bare Cu(111), C atom (bonded to H and 2 C, and to Cu of the surface; one of 2 alike) of intact adsorbed MgCp2, coverage 1.14 per nm² by RPBE ΔSCF on r²SCAN+rVV10 geometries (remark: not checked against measurements; partly dissociated, with a bond stretched by over 18%; at best metastable, as a reacted form is lower) => core-level C 1s binding-energy shift (relative to C bonded to H, 2 C and Mg in gaseous MgCp2, after adding the adsorbate-free surface's work function) -1.50 eV
(2×2)-O_fcc/Ir(111) at θ_O = 0.25, C atom (in C9H15Pt; bonded to 2 H and C, and to Ir of the surface) of the adsorbed product of the step Pt(MeCp)Me3 → C9H15Pt* + H* (Pt(MeCp)Me3 dissociates at a C-H bond of the ring's methyl), surface coverage 0.98 nm⁻² by RPBE ΔSCF on r²SCAN+rVV10 geometries (remark: not checked against measurements; the product may have lower forms) => core-level C 1s binding-energy shift (relative to C bonded to 3 H and C in gaseous Pt(MeCp)Me3, after adding the adsorbate-free surface's work function) -1.64 eV
TiO2(001) (anatase, hydroxylated, terminal OH at 4.7 nm⁻²), C atom (in C2H5Zn; bonded to 2 H, C and Zn) of the adsorbed product of the step O-H* + ZnEt2 → O-ZnEt* + C2H6, surface coverage 0.78 nm⁻² by PBEsol ΔSCF on r²SCAN+rVV10 geometries (remark: not checked against measurements; the real surface's full reconstruction is left out; the product may have lower forms) => core-level C 1s binding-energy shift (relative to C bonded to 2 H, C and Zn in gaseous ZnEt2) -0.56 eV
bare α-Al2O3(0001), C atom (bonded to 3 C and Pt) of intact adsorbed Pt(MeCp)Me3, coverage 0.73 per nm² by HSE06 ΔSCF on r²SCAN+rVV10 geometries (remark: not checked against measurements) => core-level C 1s binding-energy shift (relative to C bonded to 3 C and Pt in gaseous Pt(MeCp)Me3) 0.10 eV
Ru(0001), with a full layer of H in fcc hollows, C atom (bonded to 2 H, N and C) of intact adsorbed BuNH2, coverage 0.99 per nm² by r²SCAN ΔSCF on r²SCAN+rVV10 geometries (remark: not checked against measurements; the hole is probably overscreened in this small cell) => core-level C 1s binding-energy shift (relative to C bonded to 2 H, N and C in gaseous BuNH2, after adding the adsorbate-free surface's work function) -0.41 eV, final-state (screening) part of the C 1s shift (relative to C bonded to 2 H, N and C in gaseous BuNH2, after adding the adsorbate-free surface's work function) -1.95 eV
amorphous SiO2 surface at a coverage of 4.1 OH per nm², C atom (in C3H7Cl2Si; bonded to 2 H, C and Si) of the adsorbed product of the step O-H* + Si(nPr)Cl3 → O-Si(nPr)Cl2* + HCl, surface coverage 0.69 nm⁻² by r²SCAN ΔSCF on r²SCAN+rVV10 geometries (remark: not checked against measurements; one small patch, and a learned potential made the glass; the surface is metastable, as it has a lower form; the product may have lower forms) => core-level C 1s binding-energy shift (relative to C bonded to 2 H, C and Si in gaseous Si(nPr)Cl3) -0.53 eV, initial-state part of the C 1s shift (relative to C bonded to 2 H, C and Si in gaseous Si(nPr)Cl3) 0.02 eV, final-state (screening) part of the C 1s shift (relative to C bonded to 2 H, C and Si in gaseous Si(nPr)Cl3) -0.55 eV
bare RuAl(110), C atom (in C6H18N3Sn; bonded to 3 H and N; C-N 1.47 Å) of reacted Sn(NMe2)4 (split into C6H18N3Sn (on Al and Ru) and C2H6N (on Al and Ru)), coverage 1.00 per nm² by PBEsol ΔSCF on r²SCAN+rVV10 geometries (remark: not checked against measurements; other products may be lower) => work-function-corrected C 1s binding energy shift (adsorbate-free surface Φ added) from C bonded to 3 H and N in tetrakis(dimethylamido)tin(IV) vapour -1.01 eV
amorphous HfO2 surface at a coverage of 6.7 OH per nm², C atom (bonded to 2 O and C) of intact adsorbed EtCOOH, surface coverage 0.84 nm⁻² by r²SCAN ΔSCF on r²SCAN+rVV10 geometries (remark: not checked against measurements; one small patch, and a learned potential made the glass; less sure, as electrons probably drifted into a level that the hole pulls down) => core-level C 1s binding-energy shift (relative to C bonded to 2 O and C in gaseous EtCOOH) -1.20 eV, final-state (screening) part of the C 1s shift (relative to C bonded to 2 O and C in gaseous EtCOOH) -1.93 eV
clean (100) surface of silicon with p(2×2) ordering of buckled dimers, C atom (in C3H9OSi; bonded to 3 H and Si; one of 3 alike) of reacted SiMe3(OMe) (split into C3H9OSi (on Si) and CH3 (on Si)), surface coverage 0.85 nm⁻² by r²SCAN ΔSCF on r²SCAN+rVV10 geometries (remark: not checked against measurements; other products may be lower) => core-level C 1s binding-energy shift (relative to C bonded to 3 H and Si in gaseous SiMe3(OMe)) -0.68 eV, initial-state part of the C 1s shift (relative to C bonded to 3 H and Si in gaseous SiMe3(OMe)) 0.82 eV, final-state (screening) part of the C 1s shift (relative to C bonded to 3 H and Si in gaseous SiMe3(OMe)) -1.50 eV
clean Co(0001), C atom (in C3H7ClSi; bonded to 2 H and 2 C) of reacted Si(nPr)Cl3 (split into C3H7ClSi (on Co) and 2 × Cl (on Co)), surface coverage 1.19 nm⁻² by r²SCAN ΔSCF on r²SCAN+rVV10 geometries (remark: not checked against measurements; other products may be lower; the hole is probably overscreened in this small cell; a charge-transfer final state, so the main line may lie higher) => core-level C 1s binding-energy shift (relative to C bonded to 2 H and 2 C in gaseous Si(nPr)Cl3, after adding the adsorbate-free surface's work function) -1.27 eV, final-state (screening) part of the C 1s shift (relative to C bonded to 2 H and 2 C in gaseous Si(nPr)Cl3, after adding the adsorbate-free surface's work function) -1.54 eV
pristine monoclinic ZrO2(-111), C atom (bonded to 2 C and N) of intact adsorbed aniline, surface coverage 0.75 nm⁻² by HSE06 ΔSCF on r²SCAN+rVV10 geometries (remark: not checked against measurements) => C 1s binding energy minus that of C attached to N and 2 C in gas-phase C₆H₅NH₂ -0.10 eV
clean Mo(110), C atom (bonded to O and Mo; one of 3 alike) of intact adsorbed Mo(CO)6, surface coverage 0.89 nm⁻² by r²SCAN ΔSCF on r²SCAN+rVV10 geometries (remark: not checked against measurements; partly dissociated, with a bond stretched by over 18%) => chemical shift ΔE_b of the C 1s photoelectron line after adding the work function of the surface without adsorbates, taking C attached to O and Mo in gas-phase Mo hexacarbonyl as zero -2.73 eV, initial-state part of the C 1s shift (relative to C bonded to O and Mo in gaseous hexacarbonylmolybdenum, after adding the adsorbate-free surface's work function) -0.20 eV, final-state (screening) part of the C 1s shift (relative to C bonded to O and Mo in gaseous hexacarbonylmolybdenum, after adding the adsorbate-free surface's work function) -2.53 eV
amorphous Si3N4 with areal densities of 4.3 × 10¹⁴ NH2/cm² and 4.3 × 10¹⁴ NH/cm², C atom (in C6H18HfN3; bonded to 3 H and N; one of 6 alike) of the adsorbed product of the step N-H* + Hf(NMe2)4 → N-Hf(NMe2)3* + HNMe2, surface coverage 0.86 nm⁻² by HSE06 ΔSCF on r²SCAN+rVV10 geometries (remark: not checked against measurements; one small patch, and a learned potential made the glass; the surface is metastable, as it has a lower form; the product may have lower forms) => C 1s ΔBE (ref.: C bound to 3 H and 1 N in gaseous Hf[N(CH3)2]4) -1.08 eV
clean a-InGaZnO4 slab, C atom (bonded to 3 H and N; one of 6 alike) of intact adsorbed HfCp(NMe2)3, surface coverage 0.86 nm⁻² by PBEsol ΔSCF on r²SCAN+rVV10 geometries (remark: not checked against measurements; one small patch, and a learned potential made the glass) => C 1s BE shift with respect to C attached to 3 H and one N in the free CpHf(NMe2)3 molecule 0.18 eV
4H-SiC, interstitial fluorine (F_i), 4H polytype, charge -1, atom: C with 4 Si at 1.84 to 1.94 Å and 1 F at 2.29 Å, 2.3 Å from the defect by PBEsol ΔSCF on r²SCAN geometries (remark: such values missed their lab check) => C 1s XPS chemical shift vs. the equivalent site in the defect-free crystal -0.78 eV, C 1s binding energy minus its site-averaged value in the defect-free lattice -0.75 eV
bare CoSi2(111), ending in a Si-Co-Si trilayer, C atom (bonded to 2 H, C and Al; one of 2 alike) of intact adsorbed AlEt3, coverage 0.91 per nm² by r²SCAN ΔSCF on r²SCAN+rVV10 geometries (remark: not checked against measurements; at best metastable, as a reacted form is lower) => core-level C 1s binding-energy shift (relative to C bonded to 2 H, C and Al in gaseous AlEt3, after adding the adsorbate-free surface's work function) -1.29 eV, initial-state part of the C 1s shift (relative to C bonded to 2 H, C and Al in gaseous AlEt3, after adding the adsorbate-free surface's work function) 0.79 eV, final-state (screening) part of the C 1s shift (relative to C bonded to 2 H, C and Al in gaseous AlEt3, after adding the adsorbate-free surface's work function) -2.08 eV
clean W(110), C atom (bonded to 3 C) of intact adsorbed Ru(EtCp)2, surface coverage 0.88 nm⁻² by RPBE ΔSCF on r²SCAN+rVV10 geometries (remark: not checked against measurements; partly dissociated, with a bond stretched by over 18%) => core-level C 1s binding-energy shift (relative to C bonded to 3 C and Ru in gaseous Ru(EtCp)2, after adding the adsorbate-free surface's work function) -1.35 eV
Al2O3/4H-SiC(0001) stack, C atom (bonded to 3 Si at 1.87 to 1.90 Å and 1 Al at 1.99 Å; 3.0 Å from the defect's centre; 0.8 Å into the 4H-SiC from the interface at the C face (000-1) of 4H-SiC) at a C dangling bond (backed by three Si) (charge 0; spin moment 1 μB; 1.1 Å into the 4H-SiC from the interface at the C face (000-1) of 4H-SiC) in a stack by r²SCAN ΔSCF on HSE06 geometries (remark: atoms' shifts narrowly missed their lab check; one small model of the interface; the mean of any spin-split line) => C 1s BE shift (reference: mean peak position inside defect-free 4H-SiC) 0.08 eV